cesium scandium sulfide CsScS2 (P63/mmc), pressurized to 1.5 GPa by HSE06 -> theoretical bandgap 2.6 eV
molybdenum chromium aluminum carbide MoCr3Al2C2 (P3m1), -0.5% isotropic strain within the (10-10) plane by r2SCAN -> lattice parameter c 12.80 Å, crystal density 5.995 g/cc, mean nearest-neighbour distance 2.143 Å, d_min(Mo–first shell) 2.101 Å, longest Mo–X distance (X = first-shell neighbor) 2.106 Å, out-of-plane strain ε⊥ for the (10-10) orientation 0.285 %
lead cadmium tin telluride Pb2CdSnTe4 (P2/m) by HSE06 -> theoretical bandgap 0.0 eV
iron gallium iodide FeGaI6 (Cm), pressurized to 1 GPa by rev-vdW-DF2 -> atomic volume 38 Å³ per atom
rubidium rhodium oxide Rb3RhO4 (I4/mmm), uniaxial strain ∥ [100]: -3% by r2SCAN -> atomic volume 19 Å³ per atom
nickel gallium phosphide Ni5GaP (P4/mmm) by HSE06 -> atomic volume 11 Å³ per atom
K2Na2PoTe (P4/nmm) by PBEsol -> ΔHf -0.9 eV per atom
Mn4NiAl5 intermetallic (P4/mmm), -2% isotropic strain within the (100) plane by PET-OMat-S (machine-learned potential) -> atomic volume 13 Å³ per atom
Ta8Ru3Zn intermetallic (P4/mmm), same cell size and shape as Zr8Ru3Zn by MACE-MPA-0 (machine-learned potential) -> bulk elastic modulus 19 GPa
Mo3S4Te2 (P-3m1) by r2SCAN+rVV10 -> ΔHf -0.5 eV per atom
CuAu-ordered Ga2PAs (P-4m2) by GW (G0W0 from LDA) -> theoretical bandgap 1.6 eV [lab value: GaP0.5As0.5 (alloy, F-43m): band gap 2.05 eV]
NbPt4Se8Te2 (P3m1), (0001) biaxial strain, ε∥ = +2.4%, ε⊥ = 0 by optB88-vdW -> electronic density of states near the Fermi level (within about 0.4 eV) 0.348 states/eV per atom
silver aluminum sulfide AgAl2S4 (P-42m), +1% isotropic strain within the (001) plane by optB88-vdW -> atomic volume 23 Å³ per atom
cadmium mercury zinc selenide Cd3HgZn4Se8 (R3m), pressurized to 4.5 GPa by HSE06 -> theoretical bandgap 1.3 eV
TaNi3 intermetallic (P63/mmc) by r2SCAN -> ΔHf -0.3 eV per atom
Sr3Ga3Ge2TaO14 (P321), +2% biaxial strain in the (0001) plane by LDA -> theoretical lowest direct band-gap energy E_dir 3.494 eV